First-principles data

[PET-OMAD-S (machine-learned potential)] CdInPS in R3m, +1.2% [0001] uniaxial strain: energy relative to the unstrained cell = 0.984 meV/atom, uniaxial stress, positive in tension = 1.049 GPa
[SevenNet-l3i5 (machine-learned potential)] BaMg2S3 in Immm: volume = 23.4 Å³/atom
[PBEsol] La2GaTe in P4/mmm: lowest optical phonon at the zone centre (negative if imaginary) = 56.83 cm⁻¹
[LDA] InGa2AsSb2 in P3m1: calculated band gap = 0.00 eV
[r2SCAN] LiIrSe2 in R-3m (remark: without LO-TO splitting): highest zone-center phonon = 209 cm-1
[LAK] TiRuAl2 in P-6m2: density of states within about 0.2 eV of the Fermi level = 0.518 states/eV per atom, mean Fermi velocity = 3.618 10⁵ m/s
[HSE03] dinickel boride in I4/mcm, +2% isotropic strain within the (001) plane: lowest optical phonon at the zone centre (negative if imaginary) = 121.9 cm⁻¹
[AM05] V3B4 in Immm, +1% [100] uniaxial strain: density of states within about 0.2 eV of the Fermi level = 0.412 states/eV per atom
[RS-DDH] K2TlVSe4 in I-42m, at 1 GPa: calculated band gap = 2.35 eV
[r2SCAN+SOC] MgAg2SiSe4 in I-42m, +3% [001] uniaxial strain: energy relative to the unstrained cell = 2.336 meV/atom, uniaxial stress, positive in tension = 1.028 GPa
[MGGAC] gallium(III) arsenide in P4_2/mnm: calculated smallest direct gap = 1.879 eV [observed: GaAs (F-43m): band gap 1.35 eV (direct)]
[PBEsol] LiSbTe2 in R-3m: volume = 27.3 Å³/atom